Calculated properties

Task: estimate the N12 result for the neutral V_Sr defect in tetragonal Sr2IrCu3Ga4 (P-4m2) (supercell size: 30 atoms).
Answer: N(E) within ~0.4 eV of EF 0.525 states/eV per atom

Task: estimate the DFT (PBEsol) result for rhombohedral Ag7In6 (R-3m) (remark: doubtful).
Answer: N(E) within ~0.4 eV of EF 0.333 states/eV per atom

Q: What does hybrid DFT (HSE06) give for Ta5C2N3 (Cm)?
A: The N(E) within ~0.4 eV of EF is 0.381 states/eV per atom.

Q: What does hybrid DFT (HSE06) give for the Ni_Fe defect (site 1 of 2) in orthorhombic Fe3O4 (Amm2) (1/18 substitution) (remark: doubtful: the cells may be in different spin or electronic states, so their differences needn't come from the stated change)?
A: The N(E) within ~0.4 eV of EF is 0.002 states/eV per atom and the largest local spin magnetic moment μ_spin is 4.124 Bohr magnetons.